Calculations on AlGa3TiO8 in Cm with DFT-PBEsol yield an isotropic aggregate V<sub>P</sub> of 7.480 km/s, a transverse acoustic velocity v<sub>T</sub> in polycrystalline form of 4.062 km/s and an elastic Debye temperature θ<sub>D</sub> of 608.5 K.
Calculations on SiWO5 in Amm2 with DFT-r2SCAN yield a volume of 11.4 Å³ per atom.
With DFT-HSE06, we obtain for trigonal Sc<sub>3</sub>VP<sub>4</sub> in P3m1 a formation energy from the elements of -1.36 eV per atom.
With DFT-HSE06, we obtain for monoclinic Nb<sub>10</sub>SnPb in C2/m (-2.25% [100] uniaxial strain) a calculated electronic band gap of 0.00 eV.